Simulation summary

r2SCAN gives an N-vacancy–2H complex near the interface of a Si3N4 overlayer on the polar GaN faces (at a depth of 6.0 Å in GaN, measured from interface 2 between its N face (000-1) and Si3N4) (remark: one site in one model; its depth differs with its charge; this method missed its lab check) a length of the Ga-H bond, charge +3 of 1.842 Å, a Ga-H stretch harmonic vibrational frequency in the +3 charge state of 980 cm-1, a harmonic ω(Ga-D) at charge state +3 of 698 cm-1 and a ν_anh(Ga-D), charge +3 of 686 cm-1.